Calculated properties

Within r2SCAN+U, MnFe3(PO4)4 (space group No. 6) is found to have a C11 of 128 GPa, a C12 of 7.9 GPa, a C13 of 40.8 GPa, a C22 of 157 GPa, a C23 of 0.4 GPa and a C33 of 155 GPa.

Within r²SCAN, LaIr5 (space group P6/mmm) is found to have an electric field gradient Vzz at La of 11.5 ×10²¹ V/m², a ηQ(La) of 0.00, a La quadrupolar coupling magnitude of 57.3 MHz and a highest NQR transition frequency for La of 12.3 MHz.